Computed values

Within DFT (r2SCAN), melonite (nickel ditelluride) is found to have a N(E) within ~0.2 eV of E_F of 0.512 states/eV per atom.
Within DFT-PBEsol, gallium(III) phosphate (I-4, #82) is found to have a single-crystal elastic constant C33 of 59.35 GPa, a single-crystal elastic constant C44 of 20.16 GPa, an isotropic Poisson ratio (VRH) of 0.234, a longitudinal sound speed in the polycrystalline material of 3.917 km/s, a v_t (polycrystal) of 2.309 km/s and a Debye temperature (elastic) of 315.7 K.
CoRuV₂Si₂ (Pmn2₁, #31) (sheared by +3.6% between the [010] and [001] axes) was studied in CHGNet 0.3.0 (machine-learned potential), where its strain energy E_s equals 1.384 meV/atom and its τ_shear equals 0.913 GPa.
BiLiH₆ (R-3, #148) was studied in PET-MAD-S 1.6 (machine-learned potential), where its single-crystal elastic constant C44 equals 16.64 GPa, its isotropic Poisson ratio (VRH) equals -0.057, its longitudinal sound speed in the polycrystalline material equals 2.303 km/s, its v_t (polycrystal) equals 1.672 km/s and its Debye temperature (elastic) equals 240.3 K.
ordered Ga₀.₇₅In₀.₂₅Sb (R3m, #160) was studied in PET-OMat-S (machine-learned potential), where its atomic volume equals 31.7 Å³ per atom.
Ti₂HfBa₃O₉ (Amm2, #38) (+1.2% [001] uniaxial strain) was studied in DFT-PBEsol, where its atomic volume equals 13.4 Å³ per atom.
Within DFT-PBE, Nb2Ni3Si (P63/mmc) is found to have a net magnetization of 0.03 μ_B/atom.
Within HSE03, La3Ge2N3O4 (Immm) is found to have a computed lowest direct bandgap of 1.632 eV.
Ruddlesden-Popper HfSr₂O₄ was studied in DFT (LDA), where its atomic volume equals 14.5 Å³ per atom.
Within SevenNet-0 (machine-learned potential), HfSiC₂ (P6₃mc, #186) (+0.5% biaxial strain parallel to (10-10)) is found to have an atomic volume of 12.9 Å³ per atom.
Within rVV10, VNbS4 (P-6m2) (-1.2% biaxial strain in the (0001) plane) is found to have a (0001) out-of-plane strain of 0.694 %.
MoZrC₂ (P4/mmm, #123) was studied in PET-MAD-S 1.6 (machine-learned potential), where its atomic volume equals 11.5 Å³ per atom.